crystal, case, method, remark, ΔRA relative to the clean boundary [fΩ m²], area-specific resistance [fΩ m²], mean electron reflection probability [%], specific Landauer conductance (per unit area) [×10¹⁵ S/m²]
Ni-doped (10-12)[1-210] symmetric tilt grain boundary in hcp Ru, "substitutional at Ru site, 1.46 solute atoms/nm²", PBEsol + Landauer transport, the same calculation in r2SCAN missed its lab check on pure metals' clean boundaries; may not be converged, -0.021, 0.523, 47.5, 0.9092